Q: What does DFT-r2SCAN give for Au in place of Cu at a Σ5 symmetric tilt grain boundary in FCC Cu (boundary plane (310), tilt axis [001]) (40-site bicrystal (narrowest width 3.6 Å, GBs 12 Å apart) with one Au per 0.20 nm² of GB, stretched normal to the GB plane at 0 K with the lateral cell vectors frozen)?
A: The average transverse stress at the stress maximum along the load axis, positive in tension is 12.1 GPa and the shear stress on the boundary plane at the highest normal stress is 0.0 GPa.